DFT results

Crystal	Space group	Method	Result
InGeAsS	P3m1	r²SCAN+rVV10	per-axis rms displacement of In atoms from equilibrium at 0 K 0.043 Å; per-axis rms displacement of Ge atoms from equilibrium at 0 K 0.044 Å; per-axis rms displacement of As atoms from equilibrium at 0 K 0.044 Å; per-axis rms displacement of S atoms from equilibrium at 0 K 0.054 Å
C40 NbSi2	P6222	r2SCAN meta-GGA	per-axis rms displacement of Nb atoms from equilibrium at 0 K 0.030 Å; per-axis rms displacement of Si atoms from equilibrium at 0 K 0.047 Å